First-principles data

triclinic Mg15BePbSi15As24P8 in P1 by r²SCANh => heat of formation -0.4 eV per atom
rhombohedral Li2Sb(AsF6)F6 in R-3 by r²SCAN+rVV10 => heat of formation -2.7 eV per atom
monoclinic Rb2CuTaTe2Se2 in C2/c by r²SCAN+rVV10 => heat of formation -0.9 eV per atom
trigonal YGaI in P-3m1 by r²SCAN+D4 => heat of formation -1.2 eV per atom
monoclinic Ta2Te3 in C2/m by r²SCAN+rVV10 => heat of formation -0.4 eV per atom
monoclinic Nb3WS8 in Pm by r²SCAN+rVV10 => heat of formation -1.1 eV per atom
rhombohedral Zn2AuAlSe4 in R-3m by r2SCAN => heat of formation -0.7 eV per atom
monoclinic SnO2 in C2/m by HSE06 => heat of formation -1.6 eV per atom [lab value: SnO2 (tetragonal, P42/mnm): formation enthalpy = -580.7 kJ/mol (298 K)]
cubic Th2S3F2 in Ia-3d by r2SCAN => heat of formation -3.0 eV per atom
tetragonal Cs5HgCl4 in P4/mmm by r²SCAN+rVV10 => heat of formation -1.9 eV per atom
orthorhombic HoSc3Se in Cmcm by r2SCAN => heat of formation -0.7 eV per atom
tetragonal Ni16MnSi7O32 in P-42m by r²SCAN+U => heat of formation -2.0 eV per atom
Chevrel-phase Li2Mo3S4 by r2SCAN => heat of formation -1.1 eV per atom
tetragonal NaCu9 in P4/nmm by r2SCAN => heat of formation 0.1 eV per atom
monoclinic LuTe3 in P21 by r²SCAN+D4 => heat of formation -0.9 eV per atom
W16Mo15Ru in Cm by r2SCAN => heat of formation 0.0 eV per atom
orthorhombic MgBe3Te4 in Pmn21 by r²SCAN+rVV10 => heat of formation -0.6 eV per atom
rhombohedral Ca7AgGe7(PF6)F42 in R3 by r2SCAN => heat of formation -3.2 eV per atom
tetragonal Sc4MgCu4Zn in P4/m by r2SCAN => heat of formation -0.2 eV per atom
monoclinic ordered SiSe1.5S0.5 in P21 by r²SCAN+rVV10 => heat of formation -0.6 eV per atom
hexagonal Hf2Ga in P63/mmc by r2SCAN => heat of formation -0.4 eV per atom
monoclinic Ba16GdSc14AlO40 in Pm by r2SCAN => heat of formation -3.4 eV per atom
Ba3SrTe2Se2 in R-3m by r²SCAN+rVV10 => heat of formation -2.2 eV per atom
orthorhombic Y3Si2As in Pmmn by r2SCAN => heat of formation -1.2 eV per atom